First-principles data

orthorhombic RhNbO$_4$ (Cmm2); an optimally tuned hybrid (PBE-based); tuned short-range exact-exchange admixture 15.6 %; ⟨r²⟩ − ⟨r⟩² of the Wannier function used for tuning 1.14 Å²
tetragonal MnCu (P4/mmm); DFT-r2SCAN; V/N 13.3 A^3/atom